{"formula": "clean TiN(100) surface", "case": "bis(ethylcyclopentadienyl)ruthenium adsorbed on a full inhibitor layer of 1,3-diisopropylimidazol-2-ylidene (bound by IiPr → C9H15N2* + ½ H2; 1.7 per nm²), less one molecule per cell,, supercell area of 1.78 nm²", "xc": "transition-state theory on r2SCAN+rVV10", "remark": "not checked against measurements; its electronic state is in doubt; with estimated vibrations", "Arrhenius parameter Ea of molecular desorption at 250 °C [eV]": 1.07, "base-10 logarithm of the Arrhenius A factor for non-dissociative desorption in s⁻¹ at 250 °C": 18.2, "log10[k_des,mol (s⁻¹)] at 150 °C": 5.5, "log10[k_des,mol (s⁻¹)] at 250 °C": 7.9, "log10[k_des,mol (s⁻¹)] at 350 °C": 9.6}
{"formula": "bare Ru(0001)", "case": "reaction C6H18NSi2* → CH2* + C5H16NSi2* at a full inhibitor layer of hexamethyldisilazane (bound by SiMe3(NHSiMe3) → Si2C6H18N* + ½ H2; 1.9 per nm²), 1.57 nm² cell", "xc": "transition-state theory on r2SCAN+rVV10", "remark": "this method missed its lab check on layers' densities and losses; faster ways of decomposing weren't searched; the product can fall back, so it assumes a further step that takes 1 s; the products may lie far above their lowest places; with estimated vibrations", "log10 of the net turnover frequency in s⁻¹ at 150 °C, neglecting competing reactions": 5.3, "log10 of the net turnover frequency in s⁻¹ at 250 °C, neglecting competing reactions": 4.1, "log10 of the net turnover frequency in s⁻¹ at 350 °C, neglecting competing reactions": 3.4, "log10 of the net turnover frequency in s⁻¹ at 450 °C, neglecting competing reactions": 2.8}
{"formula": "hydroxylated wurtzite ZnO(0001), with 5.6 bridging OH per nm²", "case": "reaction MoO2Cl2 → MoO2Cl* + Cl* at a full inhibitor layer of (dimethylamino)trimethylsilane (bound by SiMe3(NMe2) + H* → SiC3H9* + C2H7N; 2.8 per nm²), 1.44 nm² cell, gas at 10 Pa", "xc": "transition-state theory on r2SCAN+rVV10", "remark": "not checked against measurements; a product has no bond to the surface, and might desorb; a surface atom is drawn up, over an unknown barrier; from a constrained structure, not a true saddle; the polar slab has an unscreened field; the product can fall back, so it assumes a further step that takes 1 s; the top may be a constrained point on the way into the layer; with estimated vibrations", "log10 of the net turnover frequency in s⁻¹ at 250 °C, neglecting competing reactions": -7.7, "log10 of the net turnover frequency in s⁻¹ at 400 °C, neglecting competing reactions": -9.1, "log10 of the net turnover frequency in s⁻¹ at 550 °C, neglecting competing reactions": -9.9}
{"formula": "amine-functionalized monoclinic HfO2(001) bearing 3.8 bridging NH2 and 3.8 bridging OH groups per square nanometer", "case": "reaction O-H* + MoF6 → O-MoF5* + HF, 1.06 nm² periodic slab, gas held at 10 Pa", "xc": "transition-state theory on r2SCAN+rVV10", "remark": "not checked against measurements; the slab has a lower form", "kB T² d ln k_des/dT for the gaseous product at 250 °C [eV]": 0.72, "log10 of the attempt frequency for desorption of the volatile product in s⁻¹ at 250 °C": 16.4, "log10 of the first-order rate constant for desorption of the gaseous product in s⁻¹ at 250 °C": 9.5}